First-principles data

Within LDA, TiMo2 [P-3m1] is found to have a density of states within about 0.2 eV of the Fermi level of 1.049 states/eV per atom and a mean Fermi velocity of 3.917 10⁵ m/s.
Within SCAN+rVV10, the (101) surface plane of MnFe<sub>2</sub>Ni<sub>3</sub> [#123] (4.8 Å thick film) (remark: doubtful: it includes the strain energy of another functional's geometry) is found to have a surface energy of 2.6 J/m².
Within PBEsol, the (110) surface plane of MnFe<sub>4</sub>PtNi<sub>4</sub> [#99] (7.2 Å thick film) is found to have a surface energy of 2.5 J/m².
Within HSE06, a neutral O vacancy (site 4 of 4) in UPb2TeO8 [P21/c] (24-atom cell) is found to have a calculated widest gap near the Fermi level of 3.202 eV and a calculated gap between filled and empty levels of 3.202 eV.
Within optB86b-vdW, a 2D sheet of ZrSeTe [#11] (N = 2 layers) is found to have a work function of 5.2 eV.
Within r2SCAN+SOC, the (10-10) surface plane of AuPd<sub>2</sub>InSn<sub>2</sub> [#164] (11.9 Å thick film) is found to have a calculated band gap of 0.0 eV.
Pb<sub>8</sub>Cd<sub>4</sub>Sn<sub>4</sub>AsTe<sub>15</sub> [#8] was studied in HSE06, where its calculated gap between filled and empty levels equals 0.000 eV.
Cu<sub>2</sub>AgAsS<sub>4</sub> [#5] was studied in PBEsol, where its density of states within about 0.4 eV of the Fermi level equals 0.261 states/eV per atom and its energy of mixing from Cu3AsS4 and Ag3AsS4 in the I-42m structure equals 18.67 meV/atom.
Within LDA, a (001) slab of Ta<sub>2</sub>W (around 10 angstroms thick, outermost tantalum swapped out for vanadium) is found to have a net magnetic moment of 0.2 μB per atom.
Within r2SCAN, a 2D sheet of NaTaOCl<sub>4</sub> is found to have an ionization potential of 8.3 eV.
Within HSE06, silicon-site boron (BSi) in NaInSi<sub>2</sub>O<sub>6</sub> clinopyroxene (on 1 of 8 sublattice sites) is found to have a lattice constant a of 9.921 Å, a lattice constant b of 9.166 Å, a lattice constant c of 5.336 Å, a mean distance from the doped site to its 4 nearest neighbours of 1.482 Å and a change in volume per atom of -1.312 %.
The (010) surface plane of Ba<sub>2</sub>IrPdIn<sub>4</sub> [#38] (9.0 Å thick film) was studied in r2SCAN, where its surface energy equals 0.9 J/m².
The (110) surface plane of Sc<sub>5</sub>RhAu<sub>4</sub> [#123] (4.7 Å thick film) was studied in HSE06, where its work function equals 3.7 eV.
Bi substituting for Pb in Pb2TaRuO6 [R-3] (1 in 6) was studied in r2SCAN, where its density of states within about 0.4 eV of the Fermi level equals 0.296 states/eV per atom, its spin polarisation near the Fermi level equals -74.89 %, its net spin moment of the cell equals 2 μB and its largest spin moment on one atom equals 0.531 μB.
AuAsTe<sub>4</sub> [#12] was studied in PET-OMat-S (machine-learned potential), where its volume equals 28 Å³ per atom.
The (100) surface plane of Ti<sub>2</sub>Ni<sub>2</sub>CuAl<sub>5</sub> [#127] (17.4 Å thick film) was studied in HSE12, where its density of states within about 0.2 eV of the Fermi level equals 0.253 states/eV per atom.